Compound  Symmetry  Case  Functional  Remark  Magnetic moment [μB per atom]
trigonal YIr<sub>2</sub>O<sub>6</sub>  P-31m, #162  -  HSE06  -  0.3
monoclinic RuGdO<sub>4</sub>  P2<sub>1</sub>/c, #14  (0 0 1) facet, slab thickness = 10.8 Å  MS-B86bl  not the ground state; doubtful  1.2
triclinic Nb<sub>2</sub>CuO<sub>6</sub>  P-1, #2  (1 0 0) facet, slab thickness = 3.6 Å  r2SCAN  not the ground state  0.1
Ti6Al2C  Fm-3m  -  BEEF-vdW  -  0.2
monoclinic NiCuCo<sub>3</sub>  Cm, #8  -  LDA  -  1.1
tetragonal Al<sub>5</sub>CoIr<sub>4</sub>  P4/mmm, #123  (1 1 0) facet, slab thickness = 6.3 Å  HSE12s  -  0.1
Cu<sub>6</sub>La<sub>2</sub>Sr  -  thin film exposing the (10-10) face, ~13 Å thick ({11-20} of the parent hexagonal lattice), outermost Cu replaced by Li  PBEsol  -  0.1
orthorhombic Rh<sub>3</sub>Mn<sub>2</sub>Ge  Cmmm, #65  -  HSE06  -  1.6
monoclinic PtNi<sub>2</sub>F<sub>8</sub>  C2/m, #12  -  HISS  not the ground state  0.4
tetragonal Co<sub>3</sub>FeSc<sub>4</sub>  I4/mmm, #139  (1 0 0) facet, slab thickness = 10.8 Å  HISS  -  0.3
monoclinic TiCsSe<sub>2</sub>  C2/c, #15  -  r²SCAN+rVV10  -  0.2
rhombohedral NbTaCr<sub>2</sub>C<sub>4</sub>  R-3m, #166  (11-20) facet, slab thickness = 7.7 Å  r2SCAN  -  0.6